Simulation summary

Ag substituting for Ni in FePt2Ni (P4/mmm) (1 in 8) was studied in DFT-r2SCAN, where its electronic density of states near the Fermi level (within about 0.4 eV) equals 0.632 states/eV per atom, its degree of spin polarisation around EF equals -58.71 %, its net spin magnetisation per cell equals 40.75 μB and its highest spin magnetic moment among all atomic sites equals 3.526 μB.
CaNbO3 (Pnma) was studied in DFT-HSE06, where its electronic density of states near the Fermi level (within about 0.4 eV) equals 0.287 states/eV per atom.